Formula  Symmetry  System  Functional  Remark  Result
Be2B2PN5  C2  (011) surface  r²SCAN  may be polar  surface energy 2.64 J/m²
C1 O1 Zr2  No. 227  -  r²SCAN  -  E_form -1.97 eV atom⁻¹